| Compound | Space group | Functional | Plasma frequency ωp [eV] | Fermi velocity vF (rms) [×10⁵ m/s] | ρ·λ [×10⁻¹⁶ Ω m²] | Minimum plasma energy ħω_p [eV] | Largest intraband plasma frequency [eV] | Figure of merit ρλ along the optimal transport axis [×10⁻¹⁶ Ω m²] |
|---|---|---|---|---|---|---|---|---|
| La3C3Cl2 | P21/c | r2SCAN | 2.18 | 3.49 | 42.4 | 0.41 | 3.39 | 18.8 |